[r2SCAN+rVV10] SrAu2 [No. 191]: lowest plasma energy ħω_p over all polarisations = 4.19 eV, solar absorptivity of a planar surface = 44 %, plasmonic quality factor −ε1/ε2 at 633 nm = 0.28, optical reflectance for 633 nm light = 44 %, visible light transmittance of a film 10 nm thick = 43 %, absolute reflectance anisotropy between polarizations at 633 nm = 51 points
[r2SCAN] LiInSb [F-43m], wavelength: 250, thickness: 10: lowest plasma energy ħω_p over all polarisations = 5.23 eV, energy Epl of the lowest-lying plasmon = 12.73 eV, optical reflectance for 250 nm light = 64 %, plasmonic quality factor −ε1/ε2 at 250 nm = 1.18, L* = 76, a* (redness/greenness) = -15
[r2SCAN+rVV10] Y4CI5 [No. 12], wavelength: 633, thickness: 10: lowest plasma energy ħω_p over all polarisations = 0.44 eV, optical transmission window width above the lowest-energy plasmon = 0.00 eV, optical reflectance for 633 nm light = 27 %, plasmonic quality factor −ε1/ε2 at 633 nm = 0.00, L* = 54, a* (redness/greenness) = 6
[PBEsol] SrAlSi3 [No. 107], wavelength: 300, thickness: 10: lowest plasma energy ħω_p over all polarisations = 1.75 eV, principal plasma energy ratio ħω_p,mid/ħω_p,max = 1, optical reflectance for 300 nm light = 72 %, plasmonic quality factor −ε1/ε2 at 300 nm = 1.18, L* = 81, a* (redness/greenness) = -1